Calculated properties

bare Co(0001), surface Co atom (bonded to 9 Co, and to Ga of the adsorbate; level with the adsorbate-free surface's top heavy atom; one of 3 alike) beside reacted GaMe3 (split into CH3Ga (on Co) and 2 × CH3 (on Co)), coverage 1.19 per nm² by r²SCAN+rVV10 (remark: other products may be lower) => shortest Co–Co bond length 2.40 angstrom, maximum bond distance r_max(Co–Co) 2.51 angstrom, substrate–adsorbate bond distance d(Co–Ga) 2.41 angstrom